ordered NaCl₀.₈Br₀.₂ (C2/m, #12), (010) slab, 6.0 Å film
functional: r²SCAN
VBM depth below vacuum: 6.2 eV

SnZnS₂ (Cm, #8), nanosheet, 3 layers
functional: rVV10
remark: doubtful
VBM depth below vacuum: 6.0 eV

double perovskite Ca₂MgWO₆, (010) slab, 5.6 Å film
functional: GGA-PBEsol
VBM depth below vacuum: 5.1 eV

Pd2Se3 (Cmcm), sheet, 1 layer
functional: TASK
VBM depth below vacuum: 4.8 eV

alpha-PbO2-type SnO₂, (110) slab, 3.7 Å film
functional: HSE
VBM depth below vacuum: 8.9 eV
experiment: SnO2 (P42/mnm): ionisation energy = 8.6 eV

Ba₂SrAl₂As₄ (C2/m, #12), (010) slab, 4.2 Å film
functional: HSE
VBM depth below vacuum: 3.7 eV

SrAuBi (F4̄3m, #216), (110) slab, 5.0 Å film
functional: LDA
VBM depth below vacuum: 2.7 eV

SrZnO₂ (Pna2₁, #33), (100) slab, 9.4 Å film
functional: r²SCAN
VBM depth below vacuum: 3.7 eV

Sc₂Ag₂SnS₆ (C2/m, #12), (010) slab, 16.7 Å film
functional: HSE
VBM depth below vacuum: 5.6 eV

Sn2PtSe6 (C2/m), sheet, 2 layers
functional: HSE
remark: doubtful: this k-mesh is coarse for a metal
VBM depth below vacuum: 6.2 eV

Ca2BN2F (Pnma), (001) surface, 9.9 Å film
functional: HISS
VBM depth below vacuum: 5.4 eV

ordered Rb₀.₅Na₀.₅HgBr₃ (R3̄, #148), (112̄0) slab, 3.6 Å film
functional: GGA-PBEsol
remark: doubtful: the cells may differ in a second way, such as a distortion that only some of them made, so their differences needn't come from the stated change
VBM depth below vacuum: 6.5 eV

MgMnBi₂S₄Br₂ (C2/m, #12), (010) slab, 7.8 Å film
functional: r²SCAN
remark: not the ground state
VBM depth below vacuum: 5.6 eV

Tl₂PdHgCl₆ (C2/m, #12), (010) slab, 10.2 Å film
functional: HLE17
VBM depth below vacuum: 7.9 eV

ordered Cs₀.₂₅Rb₀.₇₅Au (R3̄m, #166), (112̄0) slab, 11.5 Å film
functional: AM05
VBM depth below vacuum: 3.2 eV

YHOSe (P2₁/m, #11), (010) slab, 13.8 Å film
functional: r²SCAN
VBM depth below vacuum: 5.0 eV